DFT results

SiWO5 (No. 107) (pressurized to 8 GPa) was studied in PBE, where its lattice constant a equals 4.915 Å, its lattice constant c equals 8.315 Å, its density equals 4.826 g/cm³, its mean distance to the nearest neighbour equals 1.699 Å and its mean distance from the Si site to its 5 nearest neighbours equals 1.689 Å.